ZnIr2Te4 (I41/amd), In substituting for Zn, 1 in 4 by LDA (remark: doubtful: it includes the strain energy of another functional's geometry) -> ΔE_sub 0.52 eV
tetragonal Al3 Sc4 Ti1 (P4/mmm, tetragonal), Hf(Sc), 1 out of 16 by PBEsol -> ΔE_sub 0.17 eV
tetragonal Cd1 S2 Se2 Zn3 (P-4m2, tetragonal), P(S), 1 out of 8 by PBEsol -> ΔE_sub 2.14 eV
monoclinic Al8 Ni3 (C2/m, monoclinic), Cu(Ni) (next to 12 Al), 1 out of 9 by vdW-DF-C09 (remark: doubtful: it includes the strain energy of another functional's geometry) -> ΔE_sub 0.70 eV
monoclinic Nb2 Pd1 S6 (C2/m, monoclinic), Mo(Nb), 1 out of 6 by HSE06+D3(BJ) (remark: doubtful: it includes the strain energy of another functional's geometry) -> ΔE_sub 1.89 eV
tetragonal Ge3 Ir4 Mg1 Sr2 (P-4m2, tetragonal), Zn(Mg), 1 out of 4 by r2SCAN -> ΔE_sub 0.10 eV
In3Ga3Al2Sb8 (Cm), Pb substituting for Ga (site 1 of 3), 1 in 9 by LDA (remark: doubtful: it includes the strain energy of another functional's geometry) -> ΔE_sub 0.80 eV
tetragonal Ag1 Cl6 Pd1 Tl2 (I4/m, tetragonal), Cd(Tl), 1 out of 6 by vdW-DF-C09 (remark: doubtful: it includes the strain energy of another functional's geometry) -> ΔE_sub 0.41 eV
orthorhombic As1 In1 S3 (Pnma, orthorhombic), Sb(As), 1 out of 8 by r2SCAN+D4 -> ΔE_sub -0.66 eV
monoclinic Cu2 Hg1 S2 Si1 Te2 (C2, monoclinic), Pb(Cu), 1 out of 8 by PBEsol (remark: doubtful) -> ΔE_sub 0.82 eV
wurtz-stannite Ag2CdGeS4, vanadium substituting for Ag, 1 out of 8 by HSE06 (remark: doubtful: it includes the strain energy of another functional's geometry) -> ΔE_sub -0.24 eV
δ-AuSn (P63/mmc), Ni substituting for Au, 1 in 16 by r2SCAN+rVV10 -> ΔE_sub -0.11 eV
antifluorite Mg2Ge (Fm-3m, cubic), Sn(Mg), 1 out of 32 by SevenNet-0+D3(BJ) (machine-learned potential) -> ΔE_sub 0.78 eV
trigonal Al2 O7 Rb2 Sb2 (P-3m1, trigonal), Cl(O) (5-fold site), 1 out of 14 by r2SCAN+D4 (remark: doubtful: it includes the strain energy of another functional's geometry) -> ΔE_sub 2.82 eV
monoclinic Ca2 Li4 Mg1 N6 Si2 (C2/m, monoclinic), Bi(Si), 1 out of 4 by rMS-RPBEl (remark: doubtful: it includes the strain energy of another functional's geometry) -> ΔE_sub 7.27 eV
tetragonal Al1 In2 Zr1 (I4/mmm, tetragonal), Zn(Al), 1 out of 9 by PET-OMat-S (machine-learned potential) -> ΔE_sub 0.29 eV
beta-MoB2 (R-3m, rhombohedral), Ru(Mo), 1 out of 8 by PBEsol -> ΔE_sub 1.17 eV
WPtAl (I-4m2), Ge substituting for Al (next to 6 Pt and 6 W), 1 in 8 by PBEsol -> ΔE_sub 0.85 eV
A15 Nb3Au, Ca(Au), 1 out of 8 by PET-MAD-S 1.6 (machine-learned potential) -> ΔE_sub 3.28 eV
rhombohedral Al6 C3 N2 (R-3m, rhombohedral), Re(Al) (next to 1 N), 1 out of 24 by PBEsol -> ΔE_sub 3.90 eV
T′-La2CuO4 (I4/mmm), Cd substituting for La, 1 in 10 by r2SCAN -> ΔE_sub 8.46 eV
tetragonal Fe1 Ga5 (I4/mcm, tetragonal), Al(Fe), 1 out of 8 by PET-OMat-S (machine-learned potential) -> ΔE_sub 0.98 eV
tetragonal Al4 Co3 Rh1 (P4/mmm, tetragonal), Ni(Rh), 1 out of 4 by BEEF-vdW (remark: doubtful) -> ΔE_sub 0.90 eV
tetragonal Al1 Ge1 Sc1 (I4/mmm, tetragonal), Zn(Ge), 1 out of 10 by PET-OMat-S (machine-learned potential) -> ΔE_sub 0.61 eV
WFe4Zn (F-43m), Mn substituting for Fe, 1 in 16 by HSE06 (remark: doubtful: it includes the strain energy of another functional's geometry) -> ΔE_sub 1.05 eV
Mg2SeTe (P4/mmm), As substituting for Te, 1 in 8 by PBEsol -> ΔE_sub 1.26 eV
monoclinic Cu1 Sb3 Sn2 (Cc, monoclinic), Pb(Sn) (site 2 of 2), 1 out of 12 by HSE06 -> ΔE_sub 0.35 eV
trigonal Si2 Ti1 (P3_212, trigonal), Ag(Ti), 1 out of 9 by HSE06 -> ΔE_sub 3.37 eV
C15 TaCo2, Ir(Co), 1 out of 16 by AM05 (remark: doubtful: it includes the strain energy of another functional's geometry) -> ΔE_sub -0.25 eV
tetragonal S2 Se1 Te1 Zn4 (P-4m2, tetragonal), P(S), 1 out of 8 by r2SCAN -> ΔE_sub 2.00 eV
TaS2 (R-3m), Mg substituting for Ta, 1 in 8 by optB88-vdW (remark: doubtful: it includes the strain energy of another functional's geometry) -> ΔE_sub 0.20 eV
monoclinic Cs2 F4 O2 Te1 (C2/m, monoclinic), Cl(O), 1 out of 8 by PBEsol -> ΔE_sub 0.73 eV